Crystal & Symmetry & Case & Method & Remark & Result \\
\hline
Ta$_{2}$W & - & slab cut parallel to the (001) plane, about 10 Å thick, with Nb for the outermost Ta & HSE06 hybrid DFT & - & work function 3.80 eV \\
LaAlNb2O8 & P2 & - & HSE06 hybrid DFT & doubtful & electron effective mass 3.77 electron masses \\
zinc-blende BePo & - & - & HSE06 hybrid DFT & - & volume 24.9 Å³ per atom \\
Ga$_{2}$BN$_{2}$P & Imm2, no. 44 & (100) face, 4.8 Å film & PET-MAD-S 1.6 (machine-learned potential) & - & surface energy 1.35 J/m² \\
CrCo$_{4}$ & I4/m, no. 87 & (110) face, 11.6 Å film & r2SCAN meta-GGA & doubtful & surface energy 2.91 J/m² \\
anti-bixbyite Mg$_{3}$N$_{2}$ & - & point defect Se$_{\mathrm{Mg}}$, 1 in 24 & vdW-DF3-opt1 & doubtful: it includes the strain energy of another functional's geometry & substitution energy 4.29 eV \\
Li$_{7}$Mn$_{5}$O$_{12}$ & P2/m, no. 10 & point defect Fe$_{\mathrm{Mn}}$ (site 1 of 3), 1 in 10 & r2SCAN meta-GGA & doubtful: the cell isn't fully relaxed & substitution energy 2.05 eV \\
SrAu$_{11}$Cu & P$\bar{1}$, no. 2 & point defect Cu$_{\mathrm{Au}}$ (q = 0) (next to 8 Au and 2 Cu), 26-atom cell, from the pure elements & r2SCAN meta-GGA & - & formation energy -0.04 eV \\
rock-salt TiC & Fm-3m & Ca substituting for Ti, 1 in 16 & HSE06 hybrid DFT & - & density of states within about 0.4 eV of the Fermi level 0.180 states/eV per atom \\
ordered Sn$_{0.1875}$Si$_{0.3125}$Ge$_{0.5}$ & Pm, no. 6 & point defect B$_{\mathrm{Si}}$ (site 3 of 5), 1 in 10 & SG4 & doubtful: it includes the strain energy of another functional's geometry & substitution energy 0.98 eV \\
Sc$_{4}$IrCoNi$_{2}$ & R$\bar{3}$m, no. 166 & (11$\bar{2}$0) face, 8.9 Å film & r2SCAN meta-GGA & - & mean distance to the nearest neighbour 2.614 Å; distance between the film's outermost nuclei 6.822 Å; shortest distance between two atoms 2.498 Å \\
ScMoB$_{2}$ & Amm2, no. 38 & point defect Sc$_{\mathrm{Mo}}$ (q = 0), 28-atom cell & DFT (PBEsol) & - & density of states within about 0.4 eV of the Fermi level 0.425 states/eV per atom \\
Pd$_{3}$Au$_{3}$Ag & P6$_{3}$/m, no. 176 & point defect Au$_{\mathrm{Pd}}$ (q = 0), 28-atom cell, from the pure elements & HSE06 hybrid DFT & doubtful: it includes the strain energy of another functional's geometry & formation energy -0.01 eV \\
BaPdIn & C2/m, no. 12 & (001) face, 17.1 Å film & HISS & doubtful: it includes the strain energy of another functional's geometry & surface energy 0.41 J/m² \\
CaY$_{3}$Zr$_{2}$N$_{6}$ & C2/m, no. 12 & (100) face, 7.1 Å film & r2SCAN meta-GGA & - & mean distance to the nearest neighbour 2.285 Å; distance between the film's outermost nuclei 4.827 Å; shortest distance between two atoms 2.108 Å \\
ScF$_{3}$ & Pm$\bar{3}$m, no. 221 & point defect Sn$_{\mathrm{Sc}}$, 1 in 8 & HSE06 hybrid DFT & - & computed widest gap near the Fermi level 4.741 eV; computed gap between filled and empty levels 0.949 eV; net spin moment of the cell 1 μB; largest spin moment on one atom 0.293 μB \\